Simulation summary

Calculations on MgGa2Te4 in I-4 with Boltzmann equation in r²SCAN+rVV10 yield a ratio of coherence conductivity κc to total lattice thermal conductivity κL at 300 K (BTE with the r2SCAN functional) of 1.00 %, a κph anisotropy ratio (max/min, 300 K, r2SCAN-BTE) of 1.37, a smallest principal value of the lattice thermal conductivity tensor at 300 K from the Boltzmann transport equation with r²SCAN of 3.66 W/m-K, an average frequency-normalised phonon linewidth at 300 K (Boltzmann transport, r2SCAN) of 0.90 % and an average κL at 300 K (BTE, r2SCAN) of 4.11 W/m-K.